Within LDA on r2SCAN+rVV10 geometries, a free-standing (111) film of 6 cation layers cut from polar orthorhombic (Pca21) ZrO2 (polar axis c, with 1 × (OH⁻ added on the positive face and H⁺ added on the negative face), doped with 2 Y for Zr and 1 O vacancy per 46 Å² cell, dopants in the outermost cation layer at the polarization's negative face) (remark: the same calculation in r2SCAN+rVV10 missed its lab check; includes a lasting rearrangement of the host) is found to have an E_seg(Y) relative to the slab's central layers (negative means segregation is preferred) of -0.602 eV per Y.